Simulation summary

- Hf4Ti2CN5 (#156), neutral nitrogen monovacancy (site 1 of 5), 48-atom cell, from the pure elements: PBEsol ΔEf 2.9 eV
- ordered W0.5Mo0.5Al (#99), neutral tungsten-on-molybdenum antisite defect, 32-atom cell, from the pure elements: PBEsol ΔEf 0.3 eV
- CaAg2Zn2 (#139), neutral silver monovacancy, 25-atom cell, from the pure elements: LDA (remark: doubtful: it includes the strain energy of another functional's geometry) ΔEf 1.4 eV
- HfSeH2 (#160), neutral hafnium monovacancy, 32-atom cell, from the pure elements: PET-OMat-S (machine-learned potential) ΔEf 5.5 eV